Formula, Space group, System, Method, Remark, Result
gas-phase reaction ReF6 + N2H4 → Re(NH2NH)F5 + HF, -, -, PW6B95-D3(BJ)//ωB97X-D3(BJ), the same calculation in ωB97M-V missed its lab check on activation energies; strong spin-orbit coupling is left out, "Δ‡H at 298 K (doublet PES, referenced to separated reactants) 2.7 kJ mol⁻¹"
tetragonal germanium oxide, -, "(As_Ge–Sb_Ge) defect complex, ground-state structure at each charge state q", DFT (r2SCAN), not checked against measurements, "lowest eigenvalue of the elastic dipole tensor in charge state 0 (positive for lattice expansion) 22.6 eV; P2 (q = 0), elastic dipole tensor eigenvalue with P1 ≤ P2 ≤ P3 (positive for expansion) 26.8 eV; largest principal value of the elastic dipole tensor in charge state 0 (positive for lattice expansion) 35.6 eV"
metathesis reaction SiBr4 + SiH2I2 → SiBr3I + SiH2BrI in the gas phase, -, -, CCSD(T)//ωB97X-D3(BJ), not checked against measurements, reaction enthalpy ΔHr (298 K) 1.2 kJ mol⁻¹
amorphous In-Ga oxide (In:Ga = 2:1), -, "O atom (bonded to 3 In and 1 Ga; 2.57 Å from the defect) at an O vacancy (charge +2; the missing O was bonded to 2 In and 2 Ga; nearest metals In at 2.1 Å, Ga at 2.2 Å, In at 2.2 Å, Ga at 2.5 Å and Ga at 3.7 Å)", DFT (r2SCAN), such values missed their lab check; a learned potential made the glass, ¹⁷O quadrupole coupling constant (C_Q) 2.84 MHz; EFG asymmetry parameter η 0.58
transition state in the aqueous cleavage of the Si-O bond of Si(CH3)2(OH)-OSiH3 (a cluster model of a low-k organosilicate) by HF with H3O⁺, -, "3 further explicit waters, etchant at 1 mol/L, its parts already together, direct path with no adduct; at this point: Si-F forms, Si-O breaks and 2 H transfers", ωB97M-V/SMD//B3LYP-D4, -, Wiberg bond index of the Si–O bond to the leaving group 0.48; intrinsic atomic orbital partial charge on the central silicon atom 1.70 e; partial charge on the leaving oxygen from intrinsic atomic orbital analysis -0.85 e; Si-F Wiberg bond order (forming bond) 0.14
amorphous gallium zinc oxide with an atomic Ga:Zn ratio of 1:1, -, "Zn atom (bonded to 4 O; 2.85 Å from the defect) at an O vacancy holding one H (charge +1; as H on metal; the missing O was bonded to 2 Ga and 1 Zn; nearest metals Ga at 1.8 Å, Ga at 1.9 Å, Zn at 2.6 Å, Zn at 2.9 Å and Ga at 3.3 Å)", HSE06 on r2SCAN geometries, such values missed their lab check; a learned potential made the glass, ⁶⁷Zn C_Q 11.0 MHz
tetragonal pentamolybdenum trisilicide, I4/mcm, "W5Si3 structure, under uniaxial tensile stress along [100]", DFT (PBEsol), -, true stress at 1% elongation 3.52 GPa; true stress at 2.5% elongation 8.21 GPa; true stress at 5% elongation 14.5 GPa; true stress at 7.5% elongation 19.1 GPa; true stress at 10% elongation 22.3 GPa; true stress at 12.5% elongation 24.3 GPa
"initially bare Ta(110), after adsorbing 19.6 O per nm²", -, 0.92 nm² cell, RPBE//r2SCAN+rVV10, "a rebuilt layer, which a real surface needn't reach; r2SCAN+rVV10 missed its lab check on level shifts", "work function Φ 3.92 eV; work-function difference, modified minus unmodified surface -0.72 eV"